{"formula": "(0001)-oriented trigonal N4 Si2 Ti1 surface", "sg": "P-3m1, trigonal", "xc": "r2SCAN", "surface energy per unit area [J/m^2]": 0.1}
{"formula": "K2BaGe4B14N14", "sg": "P1", "case": "(001) surface", "xc": "r2SCAN", "surface energy per unit area [J/m^2]": 0.0}
{"formula": "(01-12)-oriented rhombohedral La1 Pt9 Y2 surface", "sg": "R-3m, rhombohedral", "xc": "r2SCAN", "surface energy per unit area [J/m^2]": 1.6}
{"formula": "Th3InN", "sg": "Pm-3m", "case": "(100) surface", "xc": "r2SCAN", "surface energy per unit area [J/m^2]": 1.1}
{"formula": "(120)-oriented orthorhombic Au1 Cu1 Si2 Ti2 surface", "sg": "Pmn2_1, orthorhombic", "xc": "r2SCAN", "surface energy per unit area [J/m^2]": 1.4}
{"formula": "(116)-oriented tetragonal Cu2 Ge2 Th1 surface", "sg": "I4/mmm, tetragonal", "xc": "r2SCAN", "surface energy per unit area [J/m^2]": 1.2}
{"formula": "(10-10)-oriented trigonal B1 C1 P1 Si1 surface", "sg": "P3m1, trigonal", "xc": "r²SCAN+rVV10", "remark": "may be polar", "surface energy per unit area [J/m^2]": 2.0}
{"formula": "(101)-oriented triclinic As2 O7 Zr1 surface", "sg": "P-1, triclinic", "xc": "r2SCAN", "surface energy per unit area [J/m^2]": 0.6}
{"formula": "L12 YPt3", "sg": "Pm-3m", "case": "(211) surface", "xc": "r2SCAN", "surface energy per unit area [J/m^2]": 1.9}
{"formula": "(100)-oriented monoclinic Cs2 H2 S1 Se1 surface", "sg": "Pm, monoclinic", "case": "alternative slab cut", "xc": "r²SCAN+rVV10", "surface energy per unit area [J/m^2]": 0.1}
{"formula": "(02-21)-oriented rhombohedral Ba8 Bi3 Pt3 surface", "sg": "R3, rhombohedral", "xc": "r²SCAN+rVV10", "surface energy per unit area [J/m^2]": 0.6}
{"formula": "(110)-oriented tetragonal Hf3 O16 Pb1 Si4 surface", "sg": "P-4m2, tetragonal", "xc": "r²SCAN+rVV10", "surface energy per unit area [J/m^2]": 1.6}
{"formula": "(10-11)-oriented trigonal Al2 Cu1 N4 Ta1 surface", "sg": "P-3m1, trigonal", "xc": "r2SCAN", "surface energy per unit area [J/m^2]": 2.1}
{"formula": "(010)-oriented orthorhombic Al5 As3 S3 surface", "sg": "I2_12_12_1, orthorhombic", "xc": "r²SCAN+rVV10", "surface energy per unit area [J/m^2]": 0.9}
{"formula": "(0001)-oriented hexagonal Ir1 Ru3 surface", "sg": "P6_3/mmc, hexagonal", "xc": "r2SCAN", "surface energy per unit area [J/m^2]": 2.8}
{"formula": "(20-1)-oriented monoclinic Al2 Ga2 Mg1 O7 surface", "sg": "P2_1/m, monoclinic", "xc": "r2SCAN", "surface energy per unit area [J/m^2]": 1.5}
{"formula": "(201)-oriented monoclinic N2 Ti1 Zn1 surface", "sg": "P2_1, monoclinic", "xc": "r²SCAN+rVV10", "surface energy per unit area [J/m^2]": 2.0}
{"formula": "Li3Ru2IrAl6", "sg": "P-3m1", "case": "(10-13) surface", "xc": "r2SCAN", "surface energy per unit area [J/m^2]": 1.5}
{"formula": "(10-11)-oriented rhombohedral Cs1 Nd1 Te2 surface", "sg": "R-3m, rhombohedral", "xc": "r2SCAN", "surface energy per unit area [J/m^2]": 0.3}
{"formula": "Ca2Rh3Si", "sg": "R-3m", "case": "(10-11) surface", "xc": "r2SCAN", "surface energy per unit area [J/m^2]": 1.3}
{"formula": "(11-21)-oriented hexagonal Na1 Sb1 Sr1 surface", "sg": "P-62m, hexagonal", "xc": "r2SCAN", "remark": "may be polar", "surface energy per unit area [J/m^2]": 0.6}
{"formula": "(14-1)-oriented monoclinic Cd1 Cu4 Ge2 O8 Zn1 surface", "sg": "P2/c, monoclinic", "xc": "r2SCAN", "surface energy per unit area [J/m^2]": 0.8}
{"formula": "Sr29La2O32", "sg": "I4/mmm", "case": "(001) surface", "xc": "r2SCAN", "surface energy per unit area [J/m^2]": 1.4}
{"formula": "orthorhombic ZnSiN2", "sg": "Pna21", "case": "(210) surface", "xc": "r2SCAN", "surface energy per unit area [J/m^2]": 2.2}
{"formula": "(0001)-oriented hexagonal Cl2 H6 Li3 O6 Sb1 surface", "sg": "P6_3mc, hexagonal", "xc": "r²SCAN+rVV10", "surface energy per unit area [J/m^2]": 0.3}
{"formula": "MnGa2O4", "sg": "Fd-3m", "case": "(331) surface", "xc": "r²SCAN+U", "remark": "may be polar", "surface energy per unit area [J/m^2]": 1.6}
{"formula": "(110)-oriented orthorhombic Al1 Ca2 Ga1 O5 surface", "sg": "Ima2, orthorhombic", "xc": "r2SCAN", "remark": "may be polar", "surface energy per unit area [J/m^2]": 2.0}
{"formula": "(201)-oriented orthorhombic Pt2 Zn1 surface", "sg": "Pmma, orthorhombic", "xc": "PBEsol", "surface energy per unit area [J/m^2]": 1.8}
{"formula": "(10-10)-oriented hexagonal Ga1 Hf2 N1 surface", "sg": "P6_3/mmc, hexagonal", "xc": "r2SCAN", "surface energy per unit area [J/m^2]": 1.7}
{"formula": "(0001)-oriented rhombohedral Ni5 Pd3 surface", "sg": "R-3m, rhombohedral", "xc": "r2SCAN", "surface energy per unit area [J/m^2]": 1.3}
{"formula": "Na3Ge3SbSi2O14", "sg": "P321", "case": "(10-11) surface", "xc": "r2SCAN", "remark": "may be polar", "surface energy per unit area [J/m^2]": 1.3}
{"formula": "LaRu2SbN", "sg": "Cmcm", "case": "(110) surface", "xc": "r2SCAN", "surface energy per unit area [J/m^2]": 1.3}